Simulation summary

DD-PBE0 gives oxygen interstitial (O_i) in a-In-Ga-Zn-O with In:Ga:Zn = 2:1:1 (site hosting a peroxide (O₂²⁻) unit at defect charge 0, one O lying 2.12 and 2.22 Å from two In atoms, the other 2.01 Å from Zn and 2.16 Å from In) (remark: a learned potential made the glass; not checked against measurements, and a related check on crystals missed; a single hole may be bound too weakly; one site in one model) a trap depth E_c − E_t (0/-1) of 0.31 eV, a trap depth E_c − E_t (-1/-2) of 1.12 eV and a trap level E_t − E_v (-1/-2) of 1.99 eV.
PBEsol on HSE06 geometries predicts that Se on C's site in 4H-SiC (P63mc) (4H polytype, charge +1, spin 1/2, on the hexagonal site of C, about Cs symmetry, nucleus: Se with 4 Si at 2.24 to 2.35 Å, part of the defect, 2.35 Å from the atom with the most spin) (remark: the isotropic part lacks core polarization; in a test radical the isotropic part was over 25% off the all-electron value) has a selenium-77 isotropic hfcc of 293 MHz and a ⁷⁷Se dipolar hyperfine constant T (A∥ = A_iso + 2T) of 6.20 MHz.
DFT-r2SCAN predicts that O at a vacancy of Ni near Ni on Al's site in Ni5Al3 (No. 65) (replacing one 4j Al atom, with the a axis shorter than b) (remark: probably only metastable against splitting into two defects) has an Ω_rel (supercell size: 192 sites) of 0.4 Å³, a distance from the point-defect atom to the closest aluminum atom of 1.83 Å and a Bader charge of the O defect atom of -1.75 e.
r2SCAN+rVV10 gives a CuInP2S6-type monolayer of CuBiP2Se6 (relaxed from a polar start, dipole pointing up) (remark: not checked against measurements; another form is lower than the polar one) a calculated band gap E_g of 1.7 eV.
r2SCAN with semicore states gives an O atom (bonded to 2 Ga and 1 Zn at 1.81 to 1.95 Å) in amorphous Ga-Zn oxide (Ga:Zn = 2:1) (defect-free, quenched sample 6) (remark: such values missed their lab check; a learned potential made the glass) a ¹⁷O NMR quadrupolar coupling parameter C_Q of 5.47 MHz.
HSE06 on r2SCAN+rVV10 geometries gives wurtzite GaN with Mg on 8.33% of the cation sites and Ti on 8.33% of the cation sites ((0001) film at -2% biaxial strain, one quasi-random Ga40Mg4Ti4N48 cell, lowest unconstrained path found for polarization reversal in 48 formula units) (remark: not checked against measurements) a ΔE_sw (switching barrier) of 104.9 meV per formula unit.
DFT-r2SCAN gives a Zn atom (bonded to 4 O; 2.28 Å from the defect) at an O vacancy (charge 0; the missing O was bonded to 2 In and 2 Zn; nearest metals Zn at 1.4 Å, In at 1.8 Å, Zn at 2.3 Å, In at 3.1 Å and Zn at 3.2 Å) in a-InGaZnO (In:Ga:Zn = 1:3:2) (remark: such values missed their lab check; a learned potential made the glass) a ⁶⁷Zn C_Q of -28.7 MHz and a quadrupolar asymmetry of 0.60.
harmonic transition-state theory on RPBE//rev-vdW-DF2 predicts that the reaction Al(acac)I* → Al(acac)* + I* on Al-terminated NiAl(100) (acac: acetylacetonate) (remark: close to its periodic image, so may depend on the cell's size) has a log10 of the forward rate constant in s⁻¹ at 200 °C of 6.1, a log10 of the forward rate constant in s⁻¹ at 300 °C of 7.3, a log10 of the forward rate constant in s⁻¹ at 400 °C of 8.2 and a log10 of the backward rate constant in site⁻¹ s⁻¹ at 300 °C and unit coverages of 8.7.
G0W0@ωB97X-D3(BJ)//ωB97X-D3(BJ) predicts that gaseous Ta(NtBu) (name: (tert-butylimido)tantalum) (remark: not checked against measurements) has a BE of occupied level 7 (levels counted from the highest, degeneracies grouped) of 13.1 eV, a BE of occupied level 8 (levels counted from the highest, degeneracies grouped) of 13.9 eV, a BE of occupied level 9 (levels counted from the highest, degeneracies grouped) of 15.2 eV, a BE of occupied level 10 (levels counted from the highest, degeneracies grouped) of 15.4 eV, a BE of occupied level 11 (levels counted from the highest, degeneracies grouped) of 17.6 eV and a BE of occupied level 12 (levels counted from the highest, degeneracies grouped) of 22.3 eV.
binary-encounter-Bethe (BEB) theory on G0W0 levels//ωB97X-D3(BJ) gives gaseous Mn(EtCp)2 (name: bis(ethylcyclopentadienyl)manganese) (remark: not checked against measurements; a ground state's spin is unsure) a peak electron-impact TICS of 41.1 Å² and an electron energy at the ionization cross section maximum of 74 eV.
rev-vdW-DF2 gives Hf/N-terminated HfN(100) with adsorbed Hf(N(CH3)2)3(NH) (remark: this method missed its lab check) a ΔE_form (ref. Hf(s), CH4(g), NH3(g), H2(g)) of -0.24 eV.
DFT-r2SCAN gives an O atom (bonded to 2 In and 1 Ga; 2.58 Å from the defect) at interstitial H (charge +1; as a hydroxyl; nearest metals Ga at 2.4 Å, Ga at 2.5 Å, In at 2.6 Å, Ga at 2.7 Å and In at 3.0 Å) in a-InGaZnO (In:Ga:Zn = 1:2:1) (remark: such values missed their lab check; a learned potential made the glass) a ¹⁷O NMR quadrupolar coupling parameter C_Q of 3.97 MHz and a quadrupolar asymmetry of 0.11.
DFT-r2SCAN predicts that an O atom (bonded to 4 In; 3.56 Å from the defect) at an O vacancy (charge 0; the missing O was bonded to 4 In; nearest metals In at 2.0 Å, In at 2.2 Å, In at 2.5 Å, In at 2.5 Å and In at 3.4 Å) in non-crystalline In2O3 (remark: not checked against measurements; a learned potential made the glass; it may ionize in a larger cell; with the core hole its sign may differ) has an initial-state contribution to the O 1s binding energy shift from the average over O atoms in the defect-free film of -0.07 eV and an initial-state chemical shift of the O 1s XPS binding energy from the same atom's defect-free value of -0.12 eV.
RPBE//rev-vdW-DF2 gives AlI3(a) → AlI2(a) + I(a) on Al-terminated Al3Ti(110) predosed to a coverage of 10.0 Cl atoms/nm² (slab cell with a surface area of 1.4 nm²) (remark: the surface itself rearranges; the layer has a lower arrangement that the search missed; may include a further rebuilding of the surface; the reactant is unbound in this method, so this means little) an activation barrier relative to the adsorbed reactant of 1.40 eV.
DD-PBE0 on HSE06 geometries gives the Hf_Si-Sn_Si associate in α-quartz SiO2 (charge +1, spin 1/2, about C1 symmetry, nucleus: Si with 4 O at 1.59 to 1.63 Å, 3.71 Å from the atom with the most spin, mean of 2 alike) (remark: the isotropic part lacks core polarization) an isotropic part of the ²⁹Si hyperfine tensor of 1.14 MHz and a ²⁹Si dipolar hyperfine coupling T (A∥ = a_iso + 2T) of -0.36 MHz.
DFT-r2SCAN predicts that polar orthorhombic (Pca21) Hf0.5Zr0.5O2 with Ce on 12.5% of the cation sites ((111) film at 0% biaxial strain, one quasi-random Hf14Zr14Ce4O64 cell, uniform polarization reversal with oxygen crossing the cation planes, through Pbcm) (remark: the same calculation in r2SCAN+rVV10 missed its lab check; real films switch at far lower fields) has a homogeneous-switching coercive field from the path's steepest slope, forward of 15.2 MV/cm and a theoretical intrinsic coercivity from the steepest slope of the polarization-reversal path, backward of 15.3 MV/cm.